formula, space group, functional, volume [Å³ per atom]
F6 Fr2 Mo1 Na1, No. 225, r2SCAN+U, 18.1
Cd1 Cu1 F6 Rb2, No. 65, r2SCAN+U, 15.4